Computed values

Compound & Symmetry & Case & Functional & Remark & Result & measured \\
\hline
Pb2CdI6 & P-31m & sheet, 1 layer & r2SCAN+rVV10 & - & electron affinity 3.66 eV & - \\
(001) CaO$_{2}$ surface & No. 71 & film thickness 13.7 Å & HSEsol & - & E$_{vac}$ − E$_{VBM}$ 4.89 eV & - \\
(010) InAl$_{2}$B$_{2}$As$_{5}$ surface & No. 8 & film thickness 5.6 Å & PBEsol & - & calculated bandgap 0.17 eV & - \\
RbNbCl6 & R-3m & - & PBEsol & - & G$_{VRH}$ 3.63 GPa; Hill-averaged Young's modulus 9.64 GPa; elastic stiffness c11 10.72 GPa; elastic stiffness c12 7.28 GPa & - \\
ScOI & No. 12 & freestanding sheet, layer count 1 & r2SCAN+D3(BJ) & - & E$_{vac}$ − E$_{VBM}$ 6.02 eV & - \\
(110) LaYNiCu surface & No. 216 & film thickness 9.8 Å & optB88-vdW & doubtful: it includes the strain energy of another functional's geometry & specific surface energy 1.08 J m⁻² & - \\
Rh$_{3}$NiZn$_{4}$ & No. 123 & Au replacing Ni (Au$_\text{Ni}$), on 1 of 4 sublattice sites & PET-OMat-S (machine-learned potential) & - & ΔE$_{sub}$ -0.01 eV & - \\
SrPdF6 & R-3m & (11-20) surface, 3.6 Å film & HSE06 & - & specific surface energy 0.17 J m⁻² & - \\
Eu3GaO6 & Cmc21 & neutral Xe interstitial, 40-atom cell, from the pure elements & r2SCAN & doubtful: it includes the strain energy of another functional's geometry & E$_{form}$ 9.29 eV & - \\
(110) VN surface & No. 109 & film thickness 5.6 Å & HSE06 & - & E$_{vac}$ − E$_{VBM}$ 3.50 eV & - \\
IrIn2 & Fm-3m & (110) surface, 6.7 Å film & v2-sregTM & - & calculated bandgap 0.00 eV & - \\
cooperite (PtS) & - & - & optB86b-vdW & - & calculated largest E$_{g}$ near the Fermi energy 0.396 eV; calculated occupied-unoccupied gap 0.396 eV & band gap 0.64 eV (tetragonal, B17, polycrystal, thermal gap, p-type) \\
(110) PtNiZn$_{3}$ surface & No. 15 & film thickness 8.2 Å & HSE12 & - & work function 4.36 eV & - \\
K$_{2}$HgSnSe$_{4}$ & No. 121 & Au replacing Hg (Au$_\text{Hg}$), on 1 of 4 sublattice sites & r2SCAN & - & lattice parameter a 8.094 Å; unit-cell parameter c 7.069 Å; mean dopant-site bond length (CN = 4) 2.655 Å; atomic volume change ΔΩ/Ω$_{0}$ -0.406 % & - \\
Ba2GeTe2F2 & P-4m2 & Sb substituting for Te, 1 in 8 & HSE06 & doubtful: it includes the strain energy of another functional's geometry & ΔE$_{sub}$ 1.55 eV & - \\
Na3LaCl6 & R-3 & (11-20) surface, 10.5 Å film & r2SCAN & - & E$_{vac}$ − E$_{VBM}$ 7.13 eV & - \\